Computed values

Crystal; Space group; Case; Functional; Remark; Work function Φ [eV]
ScHfRuCo; F-43m; (110) surface, 8.9 Å film; HISS+SOC; -; 4.10
Mn2ZnC; -; thin film exposing the (11-20) face, about 8 Å thick (on the ordered crystal's own axes), with Cr for the outermost Mn; r²SCAN; doubtful; 4.29